Crystal  System  Functional  Remark  Result
α-cristobalite SiO2(101) terminated by 4.9 non-geminal single silanol groups per nm²  reaction Ni(CO)4 → Ni(CO)3* + CO (neutral ligand's displacement), 1.63 nm² cell  transition-state theory on ωB97M-V//r2SCAN+rVV10  not checked against measurements  base-10 logarithm of the per-site rate (s⁻¹, per free site) of barrier crossing from the gas at 1 Torr and 100 °C -4.6; base-10 logarithm of the per-site rate (s⁻¹, per free site) of barrier crossing from the gas at 1 Torr and 200 °C -3.0; base-10 logarithm of the per-site rate (s⁻¹, per free site) of barrier crossing from the gas at 1 Torr and 300 °C -2.0; base-10 logarithm of the per-site rate (s⁻¹, per free site) of barrier crossing from the gas at 1 Torr and 400 °C -1.3; log10(k/s⁻¹) from the adsorbed state at 100 °C 1.1; log10(k/s⁻¹) from the adsorbed state at 200 °C 3.8
Si0.5Ge0.5(100), with OH on each dimer's Si and H on its Ge, on alternate sides of the row  etch step (*GeH)(*Si)2Si(OH) + HBr(g) → (*GeH)(*Si)SiBr(OH) + *SiH (HBr breaking the Si-Si back bond), at a site where one Si atom starts bonded to O at 1.66, Si at 2.35, Si at 2.37, Ge at 2.47 Å, 1.22 nm² cell  transition-state theory on rev-vdW-DF2//r2SCAN+rVV10  r2SCAN+rVV10 missed its lab check on barriers; a lower path may exist; one random arrangement of the alloy; other bonds change too  log10 of the rate per empty site in s⁻¹ for gas-phase reactant at 1 Torr crossing the barrier at 25 °C -12.1; log10 of the rate per empty site in s⁻¹ for gas-phase reactant at 1 Torr crossing the barrier at 250 °C -5.7; log10 of the rate per empty site in s⁻¹ for gas-phase reactant at 1 Torr crossing the barrier at 600 °C -2.2; log10(k/s⁻¹) from the adsorbed state at 25 °C -8.6; log10(k/s⁻¹) from the adsorbed state at 250 °C 0.5; log10(k/s⁻¹) from the adsorbed state at 600 °C 5.4
GaN(10-10) terminated by Ga–NH2 and N–H groups (one per surface Ga and N, respectively)  reaction N-GaMe2* + N → N-GaMe(CH2)* + NH (hydrogen abstraction by a radical; following N-H* + GaMe3 → N-GaMe2* + CH4; the grafted Ga is bonded to one N and one NH2 of the surface), 0.99 nm² cell  transition-state theory on RPBE//r2SCAN+rVV10  not checked against measurements  log10 reaction rate (s⁻¹ per free site, from the gas, 1 Torr, 100 °C) -2.4; log10 reaction rate (s⁻¹ per free site, from the gas, 1 Torr, 200 °C) -0.8; log10 reaction rate (s⁻¹ per free site, from the gas, 1 Torr, 300 °C) 0.2; log10 reaction rate (s⁻¹ per free site, from the gas, 1 Torr, 400 °C) 1.0
β-Si3N4(0001) (NH2: 6.0/nm², NH: 6.0/nm²)  reaction N-SiH2(NHtBu)* + N → N-SiH(NHtBu)* + NH (hydrogen abstraction by a radical; following N-H* + SiH2(NHtBu)2 → N-SiH2(NHtBu)* + tBuNH2; the grafted Si is bonded to one NH of the surface), 1.50 nm² cell  transition-state theory on rev-vdW-DF2//r2SCAN+rVV10  not checked against measurements  log10 reaction rate (s⁻¹ per free site, from the gas, 1 Torr, 100 °C) 4.4; log10 reaction rate (s⁻¹ per free site, from the gas, 1 Torr, 200 °C) 4.6; log10 reaction rate (s⁻¹ per free site, from the gas, 1 Torr, 300 °C) 4.7; log10 reaction rate (s⁻¹ per free site, from the gas, 1 Torr, 400 °C) 4.8; log10(k/s⁻¹) from the adsorbed state at 100 °C 9.5; log10(k/s⁻¹) from the adsorbed state at 200 °C 10.1
F-covered monoclinic HfO2(-111), 18.3 F atoms/nm²  ligand transfer F* + PCl3 → Cl* + PFCl2, which hands Cl to a top Hf atom (originally bonded to 5 F and 3 O), 1.31 nm² cell  transition-state theory on ωB97M-V//r2SCAN+rVV10  r2SCAN+rVV10 missed its lab check on barriers; a lower path may exist; the starting site has a lower form; the surface is metastable, as it has a lower form  log10 of the rate per empty site in s⁻¹ for gas-phase reactant at 1 Torr crossing the barrier at 150 °C -11.9; log10 of the rate per empty site in s⁻¹ for gas-phase reactant at 1 Torr crossing the barrier at 250 °C -9.5; log10 of the rate per empty site in s⁻¹ for gas-phase reactant at 1 Torr crossing the barrier at 350 °C -7.9; log10(k/s⁻¹) from the adsorbed state at 150 °C -6.4; log10(k/s⁻¹) from the adsorbed state at 250 °C -2.9; log10(k/s⁻¹) from the adsorbed state at 350 °C -0.5
otherwise adsorbate-free InN(10-10) surface  reaction H2(g) + CH3* → H* + CH4(g) (exchange with a surface group; the molecule's H atom bonds to the surface group's C atom, and the rest of the molecule stays on the surface) at a surface In atom, a neighbouring N bears H, 1.61 nm² cell  transition-state theory on RPBE//r2SCAN+rVV10  not checked against measurements  base-10 logarithm of the per-site rate (s⁻¹, per free site) of barrier crossing from the gas at 1 Torr and 400 °C -6.1; base-10 logarithm of the per-site rate (s⁻¹, per free site) of barrier crossing from the gas at 1 Torr and 550 °C -4.4; base-10 logarithm of the per-site rate (s⁻¹, per free site) of barrier crossing from the gas at 1 Torr and 700 °C -3.2
(2×1)-reconstructed Si(100) surface with each dimer atom capped by a single H  etch step (*Si)2(*SiH)SiF + HF(g) → (*Si)(*SiH)SiF2 + *SiH (HF breaking the Si-Si back bond; doped with P; P in place of a subsurface Si, two bonds from the site), 1.18 nm² cell  transition-state theory on HSE06-D3(BJ)//r2SCAN+rVV10  r2SCAN+rVV10 missed its lab check on barriers; a state is metallic, and so sensitive to the k-mesh; for very heavy doping, and the dopant's effect is uncertain by about 0.1 eV; its electronic state is in doubt  log10 reaction rate (s⁻¹ per free site, from gas, 1 Torr, 25 °C) -19.2; log10 reaction rate (s⁻¹ per free site, from gas, 1 Torr, 250 °C) -9.5; log10 reaction rate (s⁻¹ per free site, from gas, 1 Torr, 600 °C) -4.3; log10(k/s⁻¹) for barrier crossing from the adsorbed state at 25 °C -14.6; log10(k/s⁻¹) for barrier crossing from the adsorbed state at 250 °C -2.9; log10(k/s⁻¹) for barrier crossing from the adsorbed state at 600 °C 3.3
hydroxylated bixbyite In2O3(111) surface with a bridging OH density of 3.4 nm⁻²  reaction O-H* + SnBr4 → O-SnBr3* + HBr (first ligand exchange), 1.78 nm² cell  transition-state theory on rev-vdW-DF2//r2SCAN+rVV10  r2SCAN+rVV10 missed its lab check on barriers; a lower path may exist; the products lie above the transition state; the saddle may be that of another motion  base-10 logarithm of the per-site rate (s⁻¹, per free site) of barrier crossing from the gas at 1 Torr and 300 °C 2.2; base-10 logarithm of the per-site rate (s⁻¹, per free site) of barrier crossing from the gas at 1 Torr and 400 °C 2.0; log10(k/s⁻¹) from an intermediate at 100 °C -7.6; log10(k/s⁻¹) from an intermediate at 200 °C -3.2; log10(k/s⁻¹) from an intermediate at 300 °C -0.3; log10(k/s⁻¹) from an intermediate at 400 °C 1.8
Ge(111) with a monolayer of H (one on each outermost Ge atom)  etch step (*Ge)SiBr3 + H2O(g) → *GeH + SiBr3(OH)(g) (H2O breaking the last Si-Ge back bond), 1.25 nm² cell  transition-state theory on RPBE//r2SCAN+rVV10  r2SCAN+rVV10 missed its lab check on barriers  log10 reaction rate (s⁻¹ per free site, from gas, 1 Torr, 25 °C) -24.7; log10 reaction rate (s⁻¹ per free site, from gas, 1 Torr, 250 °C) -13.3; log10 reaction rate (s⁻¹ per free site, from gas, 1 Torr, 600 °C) -7.1
β-ZrF4(100) plus one ZrF4 formula unit  ligand transfer F* + HI → I* + HF, which hands I to the added Zr atom (originally bonded to 6 F), 1.54 nm² cell  transition-state theory on HSE06-D3(BJ)//r2SCAN+rVV10  r2SCAN+rVV10 missed its lab check on barriers; the products lie above the transition state  log10 of the rate per empty site in s⁻¹ for gas-phase reactant at 1 Torr crossing the barrier at 150 °C 1.6; log10 of the rate per empty site in s⁻¹ for gas-phase reactant at 1 Torr crossing the barrier at 250 °C 1.7; log10 of the rate per empty site in s⁻¹ for gas-phase reactant at 1 Torr crossing the barrier at 350 °C 1.7; log10(k/s⁻¹) from the adsorbed state at 150 °C 7.8; log10(k/s⁻¹) from the adsorbed state at 250 °C 8.6; log10(k/s⁻¹) from the adsorbed state at 350 °C 9.1
hydroxylated α-Al2O3(0001) surface with 15.3 nm⁻² of bridging OH  reaction O-H* + Ge2H6 → O-GeH3* + GeH4 (first ligand exchange; GeH3 = germyl), 1.37 nm² cell  transition-state theory on rev-vdW-DF2//r2SCAN+rVV10  r2SCAN+rVV10 missed its lab check on barriers  log10 reaction rate (s⁻¹ per free site, from the gas, 1 Torr, 100 °C) -16.0; log10 reaction rate (s⁻¹ per free site, from the gas, 1 Torr, 200 °C) -12.3; log10 reaction rate (s⁻¹ per free site, from the gas, 1 Torr, 300 °C) -9.9; log10 reaction rate (s⁻¹ per free site, from the gas, 1 Torr, 400 °C) -8.2; log10(k/s⁻¹) from the adsorbed state at 100 °C -9.2; log10(k/s⁻¹) from the adsorbed state at 200 °C -4.7
α-AlF3(11-20)  ligand transfer F* + SiCl4 → Cl* + SiFCl3, which hands Cl to a top Al atom (originally bonded to 5 F), 1.39 nm² cell  transition-state theory on r2SCAN+rVV10  this method missed its lab check on barriers; the products lie above the transition state  log10 of the rate per empty site in s⁻¹ for gas-phase reactant at 1 Torr crossing the barrier at 250 °C 3.8; log10 of the rate per empty site in s⁻¹ for gas-phase reactant at 1 Torr crossing the barrier at 350 °C 3.2; log10(k/s⁻¹) from the adsorbed state at 150 °C 8.3; log10(k/s⁻¹) from the adsorbed state at 250 °C 9.0; log10(k/s⁻¹) from the adsorbed state at 350 °C 9.4
amorphous Si2N2O with 1.7 NH2, 3.4 OH and 3.4 NH per nm²  etch step (*NH)(*O)SiF2 + HF(g) → (*O)SiF3···*NH2 (HF adding across the Si-N back bond, with a neighbouring group of the surface as the proton's relay; once the site has reacted with 1 HF), at the Si that starts bonded to F at 1.58, F at 1.60, O at 1.62 and N at 1.68 Å, 1.18 nm² cell  transition-state theory on HSE06-D3(BJ)//r2SCAN+rVV10  r2SCAN+rVV10 missed its lab check on barriers; a higher saddle may lie on the way; its edge-sharing tetrahedra may be unusually reactive; one patch of a glass that a learned potential made; one site of one small amorphous model; the surface is metastable, as it has a lower form  log10 reaction rate (s⁻¹ per free site, from gas, 1 Torr, 250 °C) -1.7; log10 reaction rate (s⁻¹ per free site, from gas, 1 Torr, 600 °C) -0.4; log10(k/s⁻¹) for barrier crossing from the adsorbed state at 25 °C -9.9; log10(k/s⁻¹) for barrier crossing from the adsorbed state at 250 °C -0.4; log10(k/s⁻¹) for barrier crossing from the adsorbed state at 600 °C 4.5
H/diamond(110)  reaction NH2(g) + H* → NH3(g) (abstraction by a radical) at a surface C atom, 1.07 nm² cell  transition-state theory on r2SCAN+rVV10  this method missed its lab check on barriers  base-10 logarithm of the per-site rate (s⁻¹, per free site) of barrier crossing from the gas at 1 Torr and 700 °C 4.1; base-10 logarithm of the per-site rate (s⁻¹, per free site) of barrier crossing from the gas at 1 Torr and 900 °C 4.1; base-10 logarithm of the per-site rate (s⁻¹, per free site) of barrier crossing from the gas at 1 Torr and 1100 °C 4.1
hydrogen-covered germanium (001) 2×1 surface  reaction Si3H8(g) + H* → Si2H5* + SiH4(g) (exchange with a surface group; the molecule's Si atom gives one of its own H atoms to the leaving group, and takes the surface's) at a surface Sn atom next to Ge, 2.56 nm² cell  transition-state theory on HSE06-D3(BJ)//r2SCAN+rVV10  not checked against measurements; a lower path may exist  base-10 logarithm of the per-site rate (s⁻¹, per free site) of barrier crossing from the gas at 1 Torr and 300 °C -8.4; base-10 logarithm of the per-site rate (s⁻¹, per free site) of barrier crossing from the gas at 1 Torr and 400 °C -6.9; base-10 logarithm of the per-site rate (s⁻¹, per free site) of barrier crossing from the gas at 1 Torr and 500 °C -5.8; log10(k/s⁻¹) from the adsorbed state at 300 °C -1.9; log10(k/s⁻¹) from the adsorbed state at 400 °C 0.3; log10(k/s⁻¹) from the adsorbed state at 500 °C 2.0
(110)-oriented GaP with a clean surface  etch step CF3I(g) → CF2 (on 1 Ga) + F (on 1 Ga) + I (on 1 P) (CF3I breaking its C-I bond), 1.25 nm² cell  transition-state theory on HSE06-D3(BJ)//r2SCAN+rVV10  not checked against measurements  log10 of the rate per empty site in s⁻¹ for gas-phase reactant at 1 Torr crossing the barrier at 250 °C -6.1; log10 of the rate per empty site in s⁻¹ for gas-phase reactant at 1 Torr crossing the barrier at 600 °C -2.7; log10(k/s⁻¹) from the adsorbed state at 25 °C -12.6; log10(k/s⁻¹) from the adsorbed state at 250 °C -1.7; log10(k/s⁻¹) from the adsorbed state at 600 °C 4.2
hydroxylated wurtzite-structure ZnO(10-10) slab with 3.0 on-top OH, 3.0 bridging OH and 3.0 H2O per nm²  reaction O-H* + Si2Cl6 → O-Si(SiCl3)Cl2* + HCl (first ligand exchange; SiCl3 = trichlorosilyl), 1.34 nm² cell  transition-state theory on RPBE//r2SCAN+rVV10  r2SCAN+rVV10 missed its lab check on barriers; a barrierless path may exist; a lower path may exist  base-10 logarithm of the per-site rate (s⁻¹, per free site) of barrier crossing from the gas at 1 Torr and 100 °C -14.1; base-10 logarithm of the per-site rate (s⁻¹, per free site) of barrier crossing from the gas at 1 Torr and 200 °C -11.1; base-10 logarithm of the per-site rate (s⁻¹, per free site) of barrier crossing from the gas at 1 Torr and 300 °C -9.1; base-10 logarithm of the per-site rate (s⁻¹, per free site) of barrier crossing from the gas at 1 Torr and 400 °C -7.7